Simulation summary

formula, system, functional, remark, Bader charge of Cu (ground state) [e], "Bader charge of Cu (with the core hole, counting its charge) [e]"
bare Cu(111), "surface Cu atom (bonded to 9 Cu, and to Si of the adsorbate; level with the adsorbate-free surface's top heavy atom) beside reacted SiCl4 (split into Cl3Si (on Cu) and Cl (on Cu)), coverage 1.14 per nm²", r²SCAN on r²SCAN+rVV10 geometries, other products may be lower, -0.21, 0.33